With r2SCAN+SOC, we obtain for RuRh2Pt6 in C2/m an average volume per atom of 15 Å^3/atom.
Calculations on ZrPt4Au4 in I4/mmm with PBEsol yield an average volume per atom of 16 Å^3/atom.